First-principles data

We ran rev-vdW-DF2 on the band of the Si-Si stretch of SiH bonded to two Cl and Si (mixed with the motion of the slab's own bonds; symmetric Si-Cl stretch of Cl bonded to Si; one mode per cell) at the reacting site after the step SiH2Cl2(g) → SiHCl2* + H* (at the two atoms of one dimer (bare Si and bare Si)) on clean Si(001)-2×1 (2.4 nm² cell) (remark: not checked against measurements; the product may have lower forms) and found that its IR band intensity per simulation cell (electric field along the surface normal) is 7.0 km/mol.

We ran optB88-vdW//r²SCAN+rVV10 on the reaction N-H* + SnCl4 → N-SnCl3* + HCl on a-Si3N4 slab terminated by NH2 (4.3 nm⁻²) and NH (4.3 nm⁻²) (slab cell with a surface area of 1.16 nm²) (remark: not checked against measurements; its edge-sharing tetrahedra may be unusually reactive; one patch of a glass that a learned potential made; the slab has a lower form) and found that its reaction energy before product desorption, relative to the separated reactants is -0.84 eV, its reaction energy including product desorption, relative to the separated reactants is -0.40 eV and its E_des of the gaseous product is 0.44 eV.

When an O atom (bonded to H and C, and to Hf of the surface; donating an H bond to O) of intact adsorbed hexafluoroacetylacetone (enol) on amorphous HfO2 with 6.7 OH per nm² (coverage 0.84 per nm²) is calculated with HSE06 ΔSCF on r²SCAN+rVV10 geometries (remark: its lab check passed, but had no case like this; one small patch, and a learned potential made the glass; at best metastable, as a reacted form is lower; a bond of the surface opens), the O 1s XPS binding energy referred to the vacuum level of the surface before adsorption and calibrated to a single measured peak is 538.18 eV and the O 1s CLS relative to the substrate component is 3.83 eV.

When the reaction CH3CH2C(O)CCCHCHCH* → CH3CH2C(O)CCCHCHC* + H* on Mo(321) is calculated with RPBE//rev-vdW-DF2 (remark: not checked against measurements), the ΔE of reaction with adsorbates at infinite separation is -0.58 eV.